Calculated properties

- L12 FeNi₃, ε_biax = +3% in the (001) plane, all other strains zero: DFT-LDA magnetic moment 1.16 μB per atom; vs measured: unstrained Fe0.25Ni0.75 (Pm-3m): saturation moment per atom = 1.22 μB (single crystal, 300 K, atomically ordered, volume magnetization)